DFT results

According to r²SCAN shifted to the HSE06 gap, Na6AuF12 in P-1 has a RI at 589 nm (vibration direction 36° from a) of 1.57, an index of refraction at 589 nm for light polarized 43° from the c-axis of 1.71 and a refractive index at 589 nm for light polarized at 48° to b of 2.29.